Simulation summary

At the r²SCAN+rVV10 level, a (211) slab of In₂GeTe (space group I4̄2d, no. 122) shows an E_surf of 0.61 J m⁻². According to r2SCAN meta-GGA, the (001) surface of VMoO5 (space group P4/n) has an E_surf of 0.20 J m⁻². At the r2SCAN meta-GGA level, a (101̄4) slab of KNbTe₂ (space group R3̄m, no. 166) (remark: perhaps lowered by a distortion) shows an E_surf of 0.24 J m⁻². At the r2SCAN meta-GGA level, the (100) surface of Mg5Si2O8F2 (space group P21/c) shows an E_surf of 1.30 J m⁻². According to r2SCAN meta-GGA, a (010) slab of Fe₂GeO₅ (space group Pnnm, no. 58) has an E_surf of 0.59 J m⁻². At the r2SCAN meta-GGA level, a (101̄1) slab of Fe₆Ta₄O₁₉ (space group P3̄1m, no. 162) shows an E_surf of 0.78 J m⁻². At the r2SCAN meta-GGA level, the (210) surface of YNi2 (space group Fd-3m) (no spin) shows an E_surf of 1.68 J m⁻². According to r2SCAN meta-GGA, a (111) slab of full-Heusler Pd₂TiSn has an E_surf of 1.37 J m⁻².